DFT results

Within GGA-PBEsol, BiMg₆SbN (F-43m, No. 216) is found to have a computed bandgap of 0.0 eV.
Within r2SCAN+SOC, a neutral Va_Nb center in Al₃RhNb₂ (P6₃/mmc, No. 194) (vs. pure elements, 36 atoms/cell) is found to have a formation energy E_f of 3.6 eV.